Simulation summary

Calculations on C on O's site next to La on Hf's site in monoclinic HfO2 (P21/c) (charge -2, spin 1/2, on the O site with 4 Hf at a mean 2.20 Å, about C1 symmetry, nucleus: O with 3 Hf at 2.04 to 2.17 Å, 2.85 Å from the atom with the most spin) with DD-PBE0 on HSE06 geometries yield a ¹⁷O A_iso of -12.0 MHz, an axial component of the ¹⁷O hyperfine tensor, (A∥ − A_iso)/2 of -4.72 MHz, a C_Q(¹⁷O) of -0.80 MHz and a spin-up minus spin-down electron count in the atom's Voronoi cell of 0.033 electrons.
With HSE06, we obtain for a W dopant on a Zr site (W_{Zr}) in monoclinic ZrO2 (charge 0, spin 1, about C1 symmetry, nucleus: O with 1 W at 2.15 Å and 3 Zr at 2.16 to 2.27 Å, 2.15 Å from the atom with the most spin) a ¹⁷O A_iso of 0.74 MHz, an axial component of the ¹⁷O hyperfine tensor, (A∥ − A_iso)/2 of 2.14 MHz, a C_Q(¹⁷O) of -1.98 MHz, a η of 0.39, a spin-up minus spin-down electron count in the atom's Voronoi cell of 0.061 electrons and a net p-electron spin within the atom's projector augmented-wave sphere of 0.014 electrons.
Calculations on a Ni dopant on an Al site (Ni_{Al}) in corundum (Al2O3) (charge -2, spin 1/2, about C1 symmetry, nucleus: O with 3 Al at 1.78 to 1.87 Å, 2.37 Å from the atom with the most spin) with DD-PBE0 on HSE06 geometries yield a ¹⁷O A_iso of -3.76 MHz, an axial component of the ¹⁷O hyperfine tensor, (A∥ − A_iso)/2 of -1.64 MHz, a C_Q(¹⁷O) of 3.12 MHz and a spin-up minus spin-down electron count in the atom's Voronoi cell of 0.004 electrons.